First-principles data

* low-cristobalite SiO2(101) (single-silanol coverage: 4.9 nm⁻²), band of the torsion of OH bonded to Si (mixed with the torsion of OH bonded to B; one mode per cell) at the reacting site before the step B-O-H* + HfCl4 → B-O-HfCl3* + HCl (earlier: BCl3 binds at O-H and loses Cl as HCl, then H2O replaces the grafted group's Cl with OH, releasing HCl (twice)), 1.6 nm² cell: DFT (PBEsol) (remark: not checked against measurements) out-of-plane IR intensity per cell 0.0 km/mol
* W(110) (clean), band of the C-H stretch of CH3 bonded to Si and W (the lower in wavenumber of 2 such; 2 modes per cell) at the reacting site after the step SiMe3(NMe2) → SiMe3* + NMe2*, 1.1 nm² cell: rev-vdW-DF2 (remark: not checked against measurements; the product may have lower forms) out-of-plane IR intensity per cell 0.3 km/mol
* OH-terminated amorphous InGaZnO4 (6.9 OH nm⁻²), band of the O-H stretch of OH bonded to Ga and In (one mode per cell) at the reacting site before the step O-SiH2(NEt2)* + H2O → O-SiH2(OH)* + HNEt2 (earlier: SiH2(NEt2)2 binds at O-H and loses NEt2 as HNEt2), 1.2 nm² cell: r²SCAN+rVV10 (remark: not checked against measurements; one small patch, and a learned potential made the glass) out-of-plane IR intensity per cell 16 km/mol
* adsorbate-free Si0.5Ge0.5(001)-2×1, band of the torsion of BH2 bonded to Si (one mode per cell) at the reacting site after the step BH3(g) → BH2* + H* (at the two atoms of one dimer (bare Si and bare Si)), 2.5 nm² cell: rev-vdW-DF2 (remark: not checked against measurements; the product may have lower forms) out-of-plane IR intensity per cell 0.0 km/mol
* β-phase Si3N4 (0001) surface with areal densities of 6.0 NH2/nm² and 6.0 NH/nm², band of the N-H stretch of hydrogen-bonded NH2 bonded to Si (the higher in wavenumber of 2 such; one mode per cell) at the reacting site after the step N-Hf(NH2)(NMe2)2* + NH3 → N-Hf(NH2)2(NMe2)* + HNMe2 (earlier: Hf(NMe2)4 binds at N-H and loses NMe2 as HNMe2, then NH3 replaces the grafted group's NMe2 with NH2, releasing HNMe2), 1.5 nm² cell: r²SCAN+rVV10 (remark: not checked against measurements; the product may have lower forms) out-of-plane IR intensity per cell 14 km/mol
* Si(100)-(2×1), with one H on each dimer atom, band of the antisymmetric C-H stretch of CH3 bonded to O (4 modes per cell) at the reacting site after the step Si-H* + SiPh(OMe)3 → Si-SiPh(OMe)2* + MeOH, 1.2 nm² cell: r²SCAN+rVV10 (remark: not checked against measurements; the product may have lower forms) out-of-plane IR intensity per cell 8.8 km/mol
* Al(111) (clean), band of the rock of CH3 bonded to N (the 3rd highest in wavenumber of 3 such; one mode per cell) at the reacting site after the step SiMe3* → SiMe2* + Me* (earlier: SiMe3(NMe2) dissociates at its bond to NMe2), 1.1 nm² cell: r²SCAN+rVV10 (remark: not checked against measurements; the product may have lower forms) out-of-plane IR intensity per cell 0.0 km/mol
* hydroxylated α-Al2O3(0001), with 15.3 bridging OH per nm², band of the Ru-C stretch of C bonded to three C and Ru (mixed with the antisymmetric Ru-C stretch of CH bonded to two C and Ru; one mode per cell) at the reacting site after the step O-H* + Ru(EtCp)2 → O-Ru(EtCp)* + EtCpH, 1.4 nm² cell: DFT (PBEsol) (remark: not checked against measurements; the product may have lower forms; rough, from few k-points) absolute IR intensity A per cell (E ∥ surface, both directions summed) 21 km/mol
* Mo(110) (clean), band of the bend of CH bonded to two C and two Mo (mixed with the C-C stretch of CH bonded to two C and two Mo; the 3rd highest in wavenumber of 7 such; 2 modes per cell) at the reacting site before the step C5H5* + H* → CpH (earlier: CpH dissociates at a bond to H), 1.1 nm² cell: rev-vdW-DF2 (remark: not checked against measurements) out-of-plane IR intensity per cell 0.2 km/mol
* Ge(100)-2×1 saturated with one SH and one H per dimer (SH groups aligned on one side of the row), band of the Ge-S stretch of SH bonded to Ge (4 modes per cell), 1.3 nm² cell: rev-vdW-DF2 (remark: not checked against measurements) out-of-plane IR intensity per cell 18 km/mol
* clean (001) facet of m-WO3, band of the symmetric Mo-O stretch of O bonded to Mo and W (one mode per cell) at the reacting site after the step MoO2Cl2 → MoO2Cl* + Cl*, 1.1 nm² cell: r²SCAN+rVV10 (remark: not checked against measurements; the product may have lower forms) out-of-plane IR intensity per cell 170 km/mol
* Ir(111) (clean), band of the symmetric Mo-F stretch of F bonded to Mo (one mode per cell) at the reacting site after the step MoF6 → MoF5* + F*, 1.0 nm² cell: DFT (PBEsol) (remark: not checked against measurements; the product may have lower forms) out-of-plane IR intensity per cell 81 km/mol
* otherwise clean Si0.25Ge0.75(001)-2×1, band of the bend of SiH bonded to two Ge and Si (mixed with the bend of SiH bonded to three Ge; the higher in wavenumber of 2 such; one mode per cell) at the reacting site before the step H* + H* → H2(g) (at neighbouring atoms of two dimers in one row (Si-H and Si-H)), 2.5 nm² cell: DFT (PBEsol) (remark: not checked against measurements; rough, from few k-points) absolute IR intensity A per cell (E ∥ surface, both directions summed) 1100 km/mol
* Ru(0001) (clean), band of the C-H stretch of CH3 bonded to C (the lower in wavenumber of 2 such; 2 modes per cell) at the reacting site after the step SiH3(NiPr2) → SiH3* + NiPr2*, 1.0 nm² cell: DFT (PBEsol) (remark: not checked against measurements; the product may have lower forms) out-of-plane IR intensity per cell 13 km/mol
* bare C-type In2O3(111), band of the antisymmetric In-O stretch of O bonded to Hf and three In (mixed with the In-O stretch of O bonded to Hf and two In; one mode per cell) at the reacting site after the step HfCl4 → HfCl3* + Cl*, 1.8 nm² cell: DFT (PBEsol) (remark: not checked against measurements; the product may have lower forms; less sure, as it couples to atoms that were held) out-of-plane IR intensity per cell 6.4 km/mol
* clean GaAs(110), band of the antisymmetric N-C stretch of CH3 bonded to N (one mode per cell) at the reacting site after the step SiMe3(NMe2) → SiMe3* + NMe2*, 1.4 nm² cell: DFT (PBEsol) (remark: not checked against measurements; the product may have lower forms; rough, from few k-points) absolute IR intensity A per cell (E ∥ surface, both directions summed) 190 km/mol
* AlN(10-10) surface with each top-layer Al capped by one OH and each top-layer N by one H, band of the bend of OH bonded to Al and Hf (the higher in wavenumber of 2 such; one mode per cell) at the reacting site after the step O-H* + HfCl4 → O-HfCl3* + HCl, 0.9 nm² cell: DFT (PBEsol) (remark: not checked against measurements; the product may have lower forms; rough, from few k-points) absolute IR intensity A per cell (E ∥ surface, both directions summed) 330 km/mol
* OH-covered monoclinic HfO2(-111) (2.3 terminal OH nm⁻², 2.3 bridging OH nm⁻²), band of the bend of OH bonded to two Hf (the 4th highest in wavenumber of 5 such; one mode per cell) at the reacting site before the step O-H* + RuCp2 → O-Ru(C5H5)* + CpH, 1.3 nm² cell: DFT (PBEsol) (remark: not checked against measurements; rough, from few k-points) absolute IR intensity A per cell (E ∥ surface, both directions summed) 62 km/mol